CuMg3O4 (Pm-3m) / PBEsol / theoretical E_gap: 0.0 eV